Calculated properties

formula, case, functional, remark, energy of the segregated solute minus that of the solute on a substitutional site in bulk Rh [eV]
Zn at the Σ11 (113)[1-10] symmetric tilt grain boundary of fcc Rh, "substituting on the most compressed Rh site, one solute atom per 0.84 nm²", r2SCAN, this method missed its lab check, -0.02